Cu3LaB (Pm-3m, No. 221) | r2SCAN | heat of formation: 0.01 eV per atom